{"compound": "InGaZnO₄ in the amorphous phase", "system": "O atom (neighbours Ga at 1.82 Å (which has 4 O), Zn at 1.96 Å (5 O), Zn at 1.98 Å (4 O)), defect-free, quenched sample 8, rearranged to a lower form, 1 eV broadening, energy scale calibrated to ZnO's measured peak", "method": "LAK with a full core hole on r²SCAN geometries", "remark": "such values missed their lab check; a learned potential made the glass", "E_onset (O K-edge, σ = 0.25 Mb) [eV]": 531.63, "intensity-weighted mean energy of the O K-edge absorption (528–548 eV) [eV]": 538.34, "photon energy of the 1st of 4 absorption maxima at the oxygen K edge [eV]": 533.3, "O K-edge NEXAFS peak energy (2nd peak out of 4) [eV]": 535.4, "energy position of peak 3 of 4 in the O K-edge absorption spectrum [eV]": 537.4, "oxygen K-edge absorption peak energy (4th of 4 peaks) [eV]": 542.3}